Relaxed structures from a DFT study of C on O's site in In2O3 (Ia-3)

They can include metastable forms and reference structures, such as a clean host or a free molecule. Learned potentials proposed many of the starting structures, and made any amorphous part.

A periodic cell (CIn64O95, charge +2), relaxed in HSE06:
160
Lattice="0 -10.157 -10.157 0 -10.157 10.157 -10.157 0 10.157" pbc="T T T"
In -2.193 -10.131 -7.642
O -0.94 -11.557 -6.412
O -1.42 -8.775 -6.084
In -2.577 -12.311 -5.127
O -1.484 -13.919 -4.129
O -3.643 -8.815 -4.11
O -0.956 -6.511 -3.756
O -4.085 -11.573 -3.723
O -1.338 -11.045 -3.745
In -0.024 -12.636 -3.326
In -2.272 -15.271 -2.596
In -2.885 -10.155 -2.534
In -2.182 -5.082 -2.548
In -5.085 -12.688 -2.191
In -0.008 -7.646 -2.213
O -1.035 -13.291 -1.485
O -3.654 -14.242 -1.377
O -6.431 -11.134 -1.419
O -1.308 -9.257 -1.39
O -4.087 -8.741 -1.348
O -0.957 -3.679 -1.336
O -1.445 -16.475 -0.997
O -3.693 -11.484 -0.957
O -1.409 -6.46 -0.993
In -7.62 -12.358 0.005
In -5.106 -10.142 -0.002
In -2.554 -7.963 -0.007
In -5.02 -5.128 -0.023
In -0.004 -5.098 0
In -2.543 -2.879 -0.003
In -0.017 -15.4 0.102
In -2.7 -12.96 0.139
In -0.022 -10.067 0.147
O -3.639 -16.564 0.968
O -1.448 -11.468 1.004
O -6.506 -8.831 0.971
O -3.622 -6.427 0.977
O -1.428 -1.323 0.965
O -0.96 -18.841 1.324
O -6.047 -11.587 1.35
O -4.112 -3.66 1.343
O -1.343 -14.211 1.406
O -4.153 -13.839 1.39
O -8.817 -11.128 1.425
O -3.748 -9.185 1.422
O -1.01 -8.696 1.386
O -6.381 -6.083 1.406
O -1.336 -4.101 1.419
In -5.073 -7.618 2.201
In 0 -2.534 2.188
In -0.078 -12.639 2.296
In -7.275 -10.159 2.533
In -2.877 -5.07 2.533
In -2.895 -15.238 2.565
In -2.25 -10.113 2.597
In -5.107 -12.692 2.913
In -10.143 -7.578 2.88
In -5.051 -2.541 2.915
O -1.328 -16.176 3.639
O -8.8 -9.142 3.642
O -4.104 -16.66 3.733
O -6.422 -14.279 3.654
O -3.759 -11.135 3.673
O -6.044 -8.739 3.732
O -4.102 -6.492 3.736
O -1.343 -6.056 3.651
O -6.391 -4.088 3.724
O -3.727 -0.94 3.651
O -9.192 -13.801 3.75
O -1.03 -11.544 3.781
O -3.668 -13.888 4.123
O -6.524 -11.492 4.121
O -1.416 -8.806 4.125
O -8.7 -6.365 4.061
O -3.639 -3.731 4.108
In -10.145 -10.055 5.033
In -7.592 -7.904 5.037
In -5.079 -20.302 5.083
In -2.538 -17.418 5.075
In -5.077 -15.247 5.085
In -7.578 -13.063 5.061
In -2.57 -12.36 5.129
In -0.015 -10.153 5.11
In -5.069 -10.149 5.073
In -2.555 -7.283 5.06
In -10.135 -5.07 5.071
In -5.08 -5.075 5.083
In -7.604 -2.867 5.11
O -6.505 -16.582 6.04
O -1.408 -13.894 6.049
O -8.661 -11.431 6.112
O -3.645 -8.813 6.052
O -6.498 -6.412 6.059
O -6.069 -13.825 6.425
O -4.143 -11.574 6.441
O -9.134 -8.713 6.418
O -0.993 -6.49 6.421
O -6.42 -19.347 6.502
O -3.729 -16.209 6.496
O -8.843 -14.271 6.453
O -1.359 -11.13 6.534
O -6.375 -9.152 6.478
O -3.766 -6.06 6.487
O -8.801 -4.109 6.505
O -6.034 -3.657 6.452
In -5.068 -17.784 7.258
In -0.001 -12.701 7.288
In -5.073 -7.612 7.273
In -7.276 -15.257 7.606
In -2.898 -10.155 7.632
In -7.829 -10.09 7.595
In -7.274 -5.086 7.628
In -10.148 -17.776 7.938
In -5.115 -12.7 7.981
O -8.807 -16.237 8.721
O -3.711 -14.26 8.727
O -1.358 -9.127 8.736
O -8.803 -6.125 8.737
O -6.032 -16.693 8.796
O -6.55 -11.211 8.81
O -4.132 -8.739 8.815
O -6.046 -6.51 8.818
O -9.192 -1.418 8.824
O -9.199 -12.549 9.025
O -8.74 -18.97 9.179
O -6.449 -13.977 9.178
O -3.698 -11.498 9.192
O -8.746 -8.965 9.181
O -6.474 -3.745 9.199
C -10.063 -13.422 9.294
In -7.571 -17.453 10.129
In -5.121 -10.161 10.144
In -10.155 -20.3 10.156
In -2.56 -7.955 10.151
In -7.618 -7.294 10.16
In -5.084 -5.101 10.16
In -7.447 -12.743 10.576
O -6.531 -8.823 11.127
O -8.732 -3.751 11.127
O -9.125 -16.632 11.508
O -8.849 -11.217 11.534
O -9.184 -6.525 11.488
O -5.988 -11.529 11.569
O -3.745 -9.173 11.564
O -6.417 -6.067 11.578
In -5.079 -7.625 12.354
In -7.871 -15.127 12.649
In -7.278 -10.163 12.708
In -7.956 -5.082 12.68
In -10.147 -7.613 13.057
O -8.83 -9.216 13.797
O -9.191 -13.774 13.868
O -6.055 -8.734 13.889
O -8.723 -6.434 14.248
O -6.493 -11.493 14.286
In -7.609 -7.974 15.229
In -10.154 -5.126 15.198
O -8.75 -11.498 16.217
O -9.183 -8.727 16.564
In -7.963 -10.161 17.778

A periodic cell (CIn64O95, charge +3, net moment 1 μB), relaxed in HSE06:
160
Lattice="0 -10.157 -10.157 0 -10.157 10.157 -10.157 0 10.157" pbc="T T T"
In -2.206 -10.153 -7.64
In -0.019 -7.615 -7.286
O -0.981 -11.568 -6.436
O -1.44 -8.802 -6.07
In -2.528 -12.335 -5.088
In -0.009 -10.142 -5.102
In -0.008 -5.089 -5.07
In -5.034 -10.142 -5.004
O -1.441 -13.906 -4.14
O -3.636 -8.803 -4.087
O -4.095 -11.592 -3.717
O -1.362 -11.105 -3.689
O -0.975 -6.487 -3.743
In -0.074 -12.7 -2.994
In -2.213 -15.247 -2.567
In -2.894 -10.16 -2.538
In -2.193 -5.063 -2.538
In -0.027 -17.809 -2.202
In -5.075 -12.706 -2.177
O -1.38 -9.119 -1.478
O -3.734 -14.272 -1.429
O -0.977 -13.814 -1.381
O -6.401 -11.141 -1.416
O -4.107 -8.749 -1.329
O -0.981 -3.642 -1.347
O -1.446 -16.6 -0.995
O -1.424 -6.405 -0.967
O -3.615 -11.491 -0.945
In -0.044 -15.304 -0.093
In -0.134 -10.083 -0.113
In -2.526 -13.045 -0.035
In -7.615 -12.364 0.006
In -5.08 -10.159 0.009
In -2.566 -7.927 -0.014
In -5.045 -5.117 -0.005
In -0.013 -5.063 0.003
In -2.56 -2.861 0.011
O -3.64 -16.59 0.957
O -1.279 -11.512 0.994
O -6.494 -8.808 0.989
O -3.657 -6.407 0.99
O -1.432 -1.33 0.96
O -0.978 -18.869 1.33
O -4.056 -13.821 1.33
O -6.043 -11.582 1.339
O -0.959 -8.752 1.333
O -1.289 -14.288 1.375
O -8.816 -11.137 1.417
O -3.717 -9.174 1.418
O -6.414 -6.042 1.425
O -1.377 -4.09 1.419
O -4.178 -3.601 1.371
In -5.069 -7.636 2.215
In -0.002 -2.539 2.196
In -0.21 -12.776 2.351
In -2.881 -15.247 2.529
In -7.281 -10.167 2.539
In -2.882 -5.076 2.549
In -2.208 -10.119 2.564
In -7.866 -5.25 2.697
In -5.069 -12.695 2.866
In -0.009 -7.587 2.881
In -5.01 -2.593 3.022
O -1.321 -16.181 3.639
O -6.404 -14.267 3.627
O -8.824 -9.178 3.646
O -4.071 -16.644 3.725
O -9.184 -13.814 3.737
O -3.73 -11.124 3.652
O -6.058 -8.736 3.747
O -4.114 -6.494 3.74
O -1.347 -6.053 3.652
O -6.414 -4.104 3.71
O -3.745 -0.963 3.652
O -1.001 -11.559 3.787
O -3.632 -13.881 4.085
O -6.495 -11.499 4.101
O -1.41 -8.807 4.103
O -8.752 -6.47 4.16
O -3.629 -3.763 4.154
In -2.532 -17.419 5.079
In -5.05 -15.22 5.053
In -7.611 -13.038 5.06
In -2.571 -12.35 5.112
In -5.082 -10.161 5.069
In -0.024 -10.134 5.127
In -7.615 -8.004 5.101
In -2.543 -7.28 5.077
In -5.064 -5.101 5.126
In 0 -5.083 5.066
In -7.594 -2.868 5.108
O -6.451 -16.586 6.029
O -1.405 -13.883 6.032
O -8.749 -11.506 6.048
O -3.662 -8.821 6.039
O -6.514 -6.431 6.051
O -6.044 -13.819 6.379
O -4.112 -11.574 6.43
O -9.193 -8.74 6.436
O -0.974 -6.506 6.413
O -8.806 -4.105 6.447
O -6.044 -3.663 6.438
O -6.427 -19.336 6.52
O -3.727 -16.191 6.499
O -8.813 -14.263 6.51
O -1.351 -11.128 6.518
O -6.417 -9.209 6.522
O -3.74 -6.072 6.508
In -5.047 -17.779 7.284
In 0.001 -12.694 7.275
In -5.093 -7.616 7.258
In -7.265 -15.338 7.524
In -2.896 -10.156 7.611
In -7.978 -10.149 7.599
In -7.279 -5.085 7.623
In -5.069 -12.726 7.926
In -10.153 -7.577 7.943
O -8.807 -16.253 8.705
O -6.532 -11.259 8.741
O -1.367 -9.203 8.741
O -8.82 -6.053 8.734
O -6.037 -16.712 8.822
O -3.728 -14.254 8.761
O -9.37 -11.512 8.757
O -4.134 -8.731 8.789
O -6.065 -6.528 8.825
O -9.169 -1.428 8.802
O -6.454 -14.059 9.06
O -8.75 -18.98 9.202
O -3.747 -11.49 9.208
O -8.746 -8.847 9.226
O -6.499 -3.753 9.196
In -8.004 -12.864 9.525
In -5.157 -10.106 10.033
In -7.603 -17.45 10.141
In -2.554 -7.989 10.147
In -5.076 -5.091 10.148
In -7.631 -7.278 10.171
In -10.155 -0.014 10.155
O -8.746 -3.743 11.129
O -6.531 -8.901 11.179
C -7.531 -12.01 11.407
O -9.158 -16.529 11.511
O -3.794 -9.234 11.54
O -9.187 -6.498 11.501
O -6.342 -11.624 11.638
O -6.413 -6.095 11.577
O -8.478 -11.483 12.077
In -5.034 -7.6 12.346
In -7.952 -5.076 12.692
In -7.168 -9.938 12.964
O -9.129 -13.885 13.734
O -8.836 -9.149 13.849
O -5.966 -8.615 14
O -6.425 -11.483 14.311
O -8.731 -6.414 14.274
In -7.645 -7.912 15.313
O -8.738 -11.498 16.18
O -9.185 -8.745 16.6
In -7.947 -10.169 17.794

A periodic cell (CIn64O95, charge +4), relaxed in HSE06:
160
Lattice="0 -10.157 -10.157 0 -10.157 10.157 -10.157 0 10.157" pbc="T T T"
In -2.28 -10.022 -7.647
O -1.395 -8.799 -6.078
In -2.757 -12.495 -4.887
In -0.136 -10.094 -4.875
O -1.44 -13.903 -4.102
O -3.64 -8.817 -4.134
O -0.972 -6.513 -3.754
O -4.189 -11.544 -3.699
O -1.432 -11.203 -3.742
In -2.206 -15.258 -2.524
In -2.908 -10.131 -2.541
In -2.208 -5.074 -2.549
In -5.074 -12.732 -2.189
In -0.001 -7.617 -2.216
O -1.321 -9.215 -1.482
O -3.727 -14.266 -1.413
O -0.98 -13.812 -1.351
O -6.428 -11.15 -1.439
O -4.088 -8.716 -1.366
O -0.96 -3.635 -1.318
O -1.418 -16.572 -0.969
O -3.652 -11.506 -0.994
O -1.428 -6.436 -1.009
In -7.545 -12.447 -0.1
In -5.039 -10.151 -0.077
In 0.001 -15.201 -0.012
In -2.533 -13.033 0.01
In -2.523 -7.971 -0.013
In -2.567 -2.907 -0.001
O -6.438 -8.811 0.907
O -3.655 -6.43 0.939
O -3.663 -16.566 0.985
O -1.417 -11.497 0.976
O -1.324 -1.365 1.215
O -0.993 -18.882 1.323
O -4.132 -13.795 1.34
O -6.115 -11.637 1.284
O -0.97 -8.732 1.317
O -1.392 -4.204 1.345
O -1.352 -14.262 1.425
O -3.752 -9.209 1.415
O -6.432 -6.061 1.416
O -4.101 -3.678 1.351
In -0.07 -2.81 2.13
In 0.001 -12.696 2.21
In -5.044 -7.577 2.16
O -8.966 -11.151 2.327
In -2.915 -15.199 2.539
In -2.192 -10.163 2.539
In -6.858 -10.12 2.499
In -2.91 -5.132 2.532
In -0.128 -17.6 2.812
In -5.071 -12.726 2.906
In -0.003 -7.627 2.871
In -5.086 -2.567 2.867
C -9.384 -10.354 3.224
O -8.763 -9.225 3.235
O -1.348 -6.051 3.646
O -4.133 -16.633 3.734
O -1.388 -16.154 3.682
O -6.491 -14.226 3.667
O -3.755 -11.121 3.654
O -4.11 -6.518 3.732
O -6.431 -4.118 3.661
O -3.502 -1.042 3.715
O -9.322 -13.768 3.77
O -0.968 -11.583 3.756
O -6.052 -8.665 3.772
O -3.682 -13.886 4.127
O -6.465 -11.467 4.12
O -1.414 -8.819 4.1
O -8.771 -6.517 4.083
O -3.691 -3.77 4.095
In -5.083 -20.283 5.082
In -2.576 -17.39 5.086
In -5.107 -15.22 5.09
In -7.638 -13.011 5.086
In -2.526 -12.358 5.086
In -5.042 -10.163 5.134
In -7.558 -7.887 5.133
In -2.535 -7.288 5.074
In -10.148 -5.068 5.106
In -5.091 -5.103 5.07
In -0.015 -5.117 5.092
In -7.601 -2.875 5.099
O -6.514 -16.565 6.042
O -1.418 -13.895 6.07
O -8.778 -11.479 6.057
O -3.651 -8.817 6.064
O -6.483 -6.398 6.07
O -9.161 -8.708 6.329
O -6.072 -13.788 6.418
O -4.087 -11.591 6.449
O -0.981 -6.505 6.422
O -6.03 -3.663 6.414
O -6.414 -19.322 6.515
O -3.751 -16.197 6.502
O -8.822 -14.265 6.474
O -1.32 -11.133 6.532
O -6.424 -9.174 6.501
O -3.734 -6.055 6.492
O -8.807 -4.103 6.52
In -5.088 -17.751 7.268
In -10.135 -12.738 7.29
In -5.054 -7.611 7.291
In -7.279 -15.226 7.612
In -7.932 -10.173 7.63
In -2.89 -10.172 7.617
In -7.265 -5.092 7.608
In -10.15 -17.744 7.956
In -5.077 -12.707 7.97
O -8.818 -16.202 8.73
O -3.737 -14.26 8.733
O -6.399 -11.139 8.739
O -1.384 -9.153 8.715
O -8.806 -6.065 8.713
O -6.063 -16.658 8.81
O -9.177 -11.583 8.802
O -4.121 -8.75 8.816
O -6.044 -6.513 8.816
O -9.201 -1.413 9.021
O -8.739 -8.815 9.132
O -8.765 -18.988 9.244
O -6.502 -13.893 9.188
O -3.602 -11.483 9.245
O -6.476 -3.79 9.155
In -7.625 -17.412 10.149
In -5.091 -15.24 10.14
In -10.15 -10.168 10.149
In -0.132 -10.105 10.077
In -2.6 -7.908 10.109
In -7.615 -7.288 10.14
In -10.154 -5.132 10.092
In -7.614 -12.357 10.17
In -5.101 -10.153 10.157
In -5.061 -5.1 10.153
O -8.739 -13.884 11.14
O -6.518 -8.81 11.133
O -8.717 -3.683 11.122
O -9.2 -16.626 11.483
O -6.031 -11.572 11.515
O -9.187 -6.471 11.487
O -8.806 -11.127 11.577
O -3.776 -9.146 11.568
O -6.428 -6.037 11.569
In -5.118 -7.588 12.361
In -7.958 -15.224 12.691
In -7.277 -10.157 12.7
In -7.951 -5.11 12.704
O -8.806 -9.189 13.839
O -9.176 -13.835 13.914
O -6.039 -8.747 13.894
O -8.739 -6.413 14.25
O -6.427 -11.508 14.272
In -7.622 -7.956 15.241
In -10.156 -10.155 15.256
O -8.717 -11.504 16.297
O -9.179 -8.734 16.609
In -10.156 -12.696 17.456
In -7.948 -10.121 17.799

A periodic cell (CIn64O95, charge +6), relaxed in HSE06:
160
Lattice="0 -10.157 -10.157 0 -10.157 10.157 -10.157 0 10.157" pbc="T T T"
In -2.194 -10.155 -7.617
In -0.037 -7.621 -7.254
O -0.96 -11.585 -6.378
O -1.442 -8.801 -6.053
In -2.544 -12.35 -5.073
In -0.013 -10.122 -5.08
In -5.033 -10.15 -5.017
In -0.003 -5.106 -5.035
O -3.636 -8.812 -4.075
O -1.459 -13.934 -3.997
O -1.001 -6.483 -3.753
O -4.065 -11.585 -3.683
O -1.31 -11.13 -3.633
In -2.285 -15.353 -2.634
In -2.886 -10.156 -2.532
In -2.202 -5.055 -2.542
In -5.085 -12.695 -2.193
O -1.357 -9.098 -1.487
O -3.638 -14.27 -1.442
O -6.393 -11.148 -1.418
O -0.976 -3.646 -1.358
O -4.118 -8.761 -1.329
O -0.604 -13.406 -1.076
O -1.478 -16.509 -1.027
O -1.419 -6.413 -0.973
O -3.579 -11.481 -0.868
In -0.065 -9.845 -0.089
In -0.076 -15.428 0.04
In -2.722 -13.104 0.042
In -7.618 -12.372 0.004
In -10.148 -10.154 -0.004
In -5.113 -10.154 0.016
In -2.614 -7.903 -0.043
In -5.03 -5.104 -0.004
In -0.011 -5.064 0
In -2.535 -2.852 0.01
O -0.745 -11.81 0.555
O -3.665 -16.591 0.955
O -6.511 -8.803 0.981
O -3.661 -6.407 0.987
O -1.424 -1.312 0.984
O -0.963 -18.835 1.318
O -1.456 -14.323 1.343
O -4.149 -3.612 1.344
O -4.17 -13.855 1.365
O -6.056 -11.58 1.353
O -8.822 -11.14 1.411
O -3.739 -9.166 1.421
O -1.039 -8.834 1.385
O -6.422 -6.04 1.421
O -1.356 -4.085 1.417
In -5.092 -7.616 2.204
In 0 -2.537 2.207
In -0.293 -13.012 2.462
In -7.3 -10.166 2.535
In -2.872 -5.059 2.541
In -2.976 -15.298 2.576
In -2.336 -9.97 2.725
In -7.822 -5.283 2.752
In -5.141 -12.709 2.9
In -5.042 -2.542 2.927
O -1.338 -16.156 3.636
O -1.072 -11.536 3.581
O -1.338 -6.067 3.646
O -6.436 -14.289 3.673
O -3.771 -11.139 3.666
O -8.83 -9.187 3.665
O -6.06 -8.744 3.723
O -4.106 -6.493 3.718
O -6.4 -4.093 3.693
O -3.735 -0.96 3.671
O -4.125 -16.677 3.757
O -9.203 -13.833 3.767
O -3.678 -13.887 4.097
O -6.536 -11.501 4.129
O -1.359 -8.79 4.148
O -3.628 -3.742 4.131
O -8.774 -6.478 4.178
In -2.556 -7.28 5.049
In -2.558 -17.427 5.087
In -5.09 -15.241 5.098
In -7.605 -13.06 5.079
In -2.595 -12.365 5.109
In -5.092 -10.16 5.066
In -7.596 -7.981 5.069
In -5.068 -5.085 5.081
In -7.563 -2.873 5.125
O -1.401 -13.874 6.011
O -3.646 -8.828 6.012
O -6.509 -6.418 6.03
O -6.503 -16.575 6.073
O -8.693 -11.488 6.18
O -6.068 -13.822 6.443
O -4.108 -11.565 6.419
O -1.343 -11.125 6.432
O -9.172 -8.726 6.432
O -0.976 -6.532 6.403
O -6.019 -3.666 6.435
O -6.407 -19.348 6.517
O -3.742 -16.197 6.509
O -8.831 -14.29 6.495
O -6.375 -9.162 6.474
O -3.778 -6.097 6.461
O -8.798 -4.107 6.464
In -10.153 -12.716 7.069
In -5.07 -17.774 7.288
In -5.079 -7.621 7.255
In -7.87 -10.066 7.541
In -7.282 -15.274 7.606
In -2.867 -10.139 7.589
In -7.268 -5.09 7.604
In -10.144 -17.812 7.912
In -5.01 -12.73 7.908
In -10.15 -7.532 7.897
O -3.726 -14.252 8.746
O -6.447 -11.127 8.695
O -1.342 -9.157 8.721
O -8.806 -6.072 8.73
O -6.051 -16.664 8.824
O -8.851 -16.187 8.773
O -4.1 -8.724 8.79
O -6.052 -6.521 8.805
O -9.167 -1.409 8.794
O -8.739 -18.948 9.161
O -6.479 -13.976 9.183
O -9.268 -11.714 9.169
O -3.705 -11.488 9.189
O -8.665 -8.884 9.168
O -6.459 -3.751 9.184
C -10.046 -12.572 9.909
In -7.593 -17.442 10.138
In -7.329 -12.412 10.08
In -5.063 -10.102 10.123
In -2.552 -7.976 10.148
In -5.111 -5.124 10.15
In -7.604 -7.257 10.164
O -9.195 -13.314 10.752
O -6.515 -8.846 11.138
O -8.734 -3.758 11.139
O -9.21 -6.549 11.469
O -9.148 -16.523 11.576
O -6.245 -11.564 11.574
O -3.756 -9.199 11.579
O -6.429 -6.078 11.588
In -5.069 -7.612 12.355
In -7.967 -5.089 12.694
In -7.11 -10.073 12.827
In -10.132 -7.621 13.032
O -8.854 -9.345 13.636
O -9.095 -13.908 13.793
O -6.014 -8.684 13.957
O -8.725 -6.487 14.246
O -6.439 -11.498 14.308
In -10.124 -10.176 15.224
In -10.15 -5.133 15.214
In -7.587 -7.947 15.273
O -8.738 -11.514 16.169
O -9.155 -8.749 16.521
In -10.154 -12.69 17.428
In -7.939 -10.171 17.777

A periodic cell (CIn64O95, charge +5, net moment 1 μB), relaxed in HSE06:
160
Lattice="0 -10.157 -10.157 0 -10.157 10.157 -10.157 0 10.157" pbc="T T T"
In -2.191 -10.153 -7.62
In -0.034 -7.62 -7.255
O -0.958 -11.582 -6.388
O -1.439 -8.802 -6.057
In -2.545 -12.34 -5.072
In -0.007 -10.121 -5.093
In -5.043 -10.148 -5.034
In -0.008 -5.106 -5.039
O -3.634 -8.815 -4.074
O -1.457 -13.922 -4.003
O -4.065 -11.574 -3.684
O -0.996 -6.492 -3.745
O -1.312 -11.118 -3.648
In -2.279 -15.337 -2.628
In -2.864 -10.151 -2.518
In -2.202 -5.063 -2.539
In -5.083 -12.686 -2.196
O -3.645 -14.269 -1.438
O -6.399 -11.139 -1.418
O -1.315 -9.14 -1.423
O -0.974 -3.649 -1.36
O -4.102 -8.756 -1.33
O -0.668 -13.453 -1.101
O -1.481 -16.511 -1.023
O -1.416 -6.419 -0.974
O -3.597 -11.486 -0.876
In -2.721 -13.1 0.048
In -7.618 -12.367 0.002
In -10.148 -10.151 -0.005
In -5.107 -10.152 0.012
In -2.586 -7.921 -0.03
In -5.033 -5.095 -0.003
In -0.006 -5.067 -0.004
In -2.532 -2.856 0.005
In -0.084 -15.426 0.053
O -0.767 -11.833 0.501
O -3.665 -16.586 0.96
O -6.505 -8.8 0.975
O -3.658 -6.414 0.981
O -1.422 -1.313 0.978
O -0.957 -18.833 1.316
O -4.128 -3.627 1.346
O -1.453 -14.314 1.375
O -4.174 -13.851 1.368
O -6.055 -11.577 1.351
O -8.819 -11.137 1.409
O -3.74 -9.175 1.425
O -1.04 -8.812 1.411
O -6.42 -6.04 1.422
O -1.347 -4.088 1.414
In -5.084 -7.614 2.199
In -0.245 -12.955 2.424
In -7.293 -10.162 2.53
In -2.87 -5.059 2.537
In -2.97 -15.293 2.582
In -2.332 -9.963 2.736
In -7.823 -5.277 2.749
In -5.139 -12.707 2.901
In -5.033 -2.533 2.918
O -1.342 -16.17 3.647
O -1.069 -11.525 3.586
O -6.435 -14.285 3.674
O -3.769 -11.14 3.669
O -8.823 -9.181 3.653
O -6.055 -8.741 3.719
O -4.105 -6.489 3.718
O -1.339 -6.055 3.652
O -6.394 -4.092 3.686
O -3.727 -0.957 3.674
O -4.129 -16.679 3.758
O -9.2 -13.821 3.763
O -3.683 -13.89 4.104
O -6.531 -11.498 4.126
O -3.626 -3.736 4.13
O -1.37 -8.78 4.167
O -8.772 -6.473 4.177
In -2.557 -17.432 5.09
In -5.095 -15.246 5.101
In -7.602 -13.057 5.077
In -2.593 -12.368 5.108
In -5.089 -10.158 5.067
In -7.593 -7.976 5.065
In -2.558 -7.269 5.058
In -5.066 -5.076 5.079
In -7.567 -2.865 5.111
O -1.404 -13.878 6.014
O -3.648 -8.823 6.018
O -6.505 -6.412 6.026
O -6.51 -16.58 6.074
O -8.69 -11.477 6.149
O -6.069 -13.824 6.448
O -4.113 -11.568 6.42
O -1.347 -11.129 6.438
O -9.174 -8.723 6.416
O -0.976 -6.519 6.409
O -6.023 -3.657 6.431
O -6.407 -19.348 6.512
O -3.742 -16.199 6.51
O -8.829 -14.281 6.495
O -6.373 -9.155 6.466
O -3.775 -6.086 6.465
O -8.799 -4.103 6.455
In -10.148 -12.699 7.066
In -5.072 -17.777 7.287
In -5.078 -7.616 7.256
In -7.871 -10.066 7.528
In -7.284 -15.262 7.617
In -2.87 -10.14 7.592
In -7.269 -5.082 7.599
In -10.144 -17.803 7.921
In -5.026 -12.723 7.922
In -10.15 -7.557 7.911
O -3.728 -14.252 8.742
O -6.458 -11.124 8.689
O -1.342 -9.156 8.721
O -8.806 -6.063 8.725
O -6.051 -16.656 8.823
O -8.852 -16.187 8.777
O -4.101 -8.723 8.79
O -6.046 -6.506 8.798
O -9.171 -1.409 8.794
O -9.314 -11.783 9.067
O -8.648 -8.86 9.131
O -8.738 -18.948 9.173
O -6.488 -13.947 9.207
O -3.694 -11.488 9.181
O -6.461 -3.742 9.18
C -10.083 -12.608 9.849
In -7.594 -17.437 10.14
In -7.359 -12.368 10.113
In -5.055 -10.107 10.13
In -2.553 -7.973 10.15
In -10.122 -9.854 10.16
In -7.596 -7.25 10.155
In -5.109 -5.117 10.15
O -9.225 -13.354 10.688
O -6.503 -8.828 11.121
O -8.731 -3.754 11.135
O -6.138 -11.548 11.547
O -9.205 -6.546 11.469
O -9.145 -16.53 11.578
O -3.74 -9.19 11.578
O -6.428 -6.066 11.585
In -5.075 -7.619 12.355
In -10.155 -2.535 12.359
In -7.967 -5.084 12.692
In -7.174 -10.094 12.774
In -10.132 -7.605 13.047
O -8.838 -9.278 13.718
O -9.099 -13.907 13.784
O -6.031 -8.713 13.926
O -6.453 -11.498 14.285
O -8.723 -6.459 14.252
In -10.13 -10.164 15.24
In -10.149 -5.118 15.218
In -7.594 -7.958 15.255
O -8.741 -11.511 16.174
O -9.158 -8.743 16.545
In -10.152 -12.692 17.427
In -7.942 -10.164 17.778
